DFT results

| crystal | system | theory | remark | result |
|---|---|---|---|---|
| reaction Mo(C6H6)* + O* → Mo* + cyclo[CH(O)CHCHCHCHCH]* on Mo(111) | - | harmonic transition-state theory on optB88-vdW//rev-vdW-DF2 | the same calculation in rev-vdW-DF2 missed its lab check on barriers; the saddle is only one stage's, and another may be higher; DFT didn't follow the whole path | log10 of the forward rate constant in s⁻¹ (200 °C, per site at unit coverages) -7.9; log10 of the forward rate constant in s⁻¹ (300 °C, per site at unit coverages) -4.5; log10 of the forward rate constant in s⁻¹ (400 °C, per site at unit coverages) -2.1; log10 of the backward rate constant in s⁻¹ (300 °C, per site at unit coverages) 10.7 |
| reaction chd* → cyclo[CH2CHCHCHCHCH]* + H* on Ru(0001) precovered with 9.8 O per nm² | 1.02 nm² cell, chd: 1,3-cyclohexadiene | harmonic transition-state theory on rev-vdW-DF2 | this method missed its lab check on clean surfaces' barriers; the layer rearranges into a higher form than its reference, and a lower one may exist | log10 of the forward rate constant in s⁻¹ (200 °C) 11.2; log10 of the forward rate constant in s⁻¹ (300 °C) 11.6; log10 of the forward rate constant in s⁻¹ (400 °C) 11.9 |